crystal, space group, case, theory, remark, result
tetragonal ZrPt₂Cu, "I4/mmm, #139", at the lattice parameters of TiPt₂Cu, r²SCAN, -, D(E) averaged from about 0.2 eV below to about 0.2 eV above EF 0.336 states/eV per atom; Fermi-surface average of vF 6.181 10⁵ m/s; unscreened plasma energy averaged over polarisation directions 5.193 eV; ωp (basal plane) 4.302 eV; c-axis Drude plasma frequency 6.625 eV; directionally averaged resistivity–mean free path product 12.86 10⁻¹⁶ Ω m²
omega-phase titanium, -, uniaxially strained by -1.2% along [11̄00], SG4, "doubtful: the average over energy may be far from the value at the Fermi level itself, and can even change the other way", D(E) averaged from about 0.2 eV below to about 0.2 eV above EF 0.972 states/eV per atom
tetragonal RuNi₈, "I4/mmm, #139", -, r²SCAN, -, D(E) averaged from about 0.2 eV below to about 0.2 eV above EF 0.861 states/eV per atom; spin polarization ratio near the Fermi energy -56.50 %; largest local magnetic moment (spin contribution) 1.614 Bohr magnetons
ZrTi3Ge2, I4mm, -, r2SCAN+SOC, -, D(E) averaged from about 0.2 eV below to about 0.2 eV above EF 0.954 states/eV per atom
trigonal V₂MoS₅Te, "P3m1, #156", -, N12, -, D(E) averaged from about 0.2 eV below to about 0.2 eV above EF 0.529 states/eV per atom; spin polarization ratio near the Fermi energy -34.62 %; largest local magnetic moment (spin contribution) 0.656 Bohr magnetons
tetragonal ScYPt₂, "P4/mmm, #123", -, r2SCAN+SOC, -, D(E) averaged from about 0.2 eV below to about 0.2 eV above EF 0.557 states/eV per atom; Fermi-surface average of vF 6.558 10⁵ m/s
orthorhombic TaAl₅, "Amm2, #38", -, r²SCAN, -, D(E) averaged from about 0.2 eV below to about 0.2 eV above EF 0.337 states/eV per atom; unscreened plasma energy averaged over polarisation directions 5.546 eV; directionally averaged resistivity–mean free path product 13.40 10⁻¹⁶ Ω m²
Hf5Pd3, P4/mmm, on the lattice of Hf5Ni3, vdW-DF-cx, -, D(E) averaged from about 0.2 eV below to about 0.2 eV above EF 0.713 states/eV per atom
Cu3Zn, I4/mmm, -, r²SCAN, -, D(E) averaged from about 0.2 eV below to about 0.2 eV above EF 0.275 states/eV per atom; Fermi-surface average of vF 11.88 10⁵ m/s; unscreened plasma energy averaged over polarisation directions 9.489 eV; ωp (basal plane) 9.394 eV; c-axis Drude plasma frequency 9.675 eV; directionally averaged resistivity–mean free path product 6.648 10⁻¹⁶ Ω m²
WTiS2Se2, P3m1, -, r²SCAN, -, D(E) averaged from about 0.2 eV below to about 0.2 eV above EF 0.264 states/eV per atom
orthorhombic Ta₂Ni₂Sn, "Cmmm, #65", -, LDA, -, D(E) averaged from about 0.2 eV below to about 0.2 eV above EF 0.606 states/eV per atom
trigonal Ti₂SSeTe₂, "P3m1, #156", -, rVV10+SOC, -, D(E) averaged from about 0.2 eV below to about 0.2 eV above EF 0.497 states/eV per atom